First-principles data

LaGaAl3 (space group I4mm) / PET-MAD-S 1.6 (machine-learned potential) / volume: 20.4 A^3/atom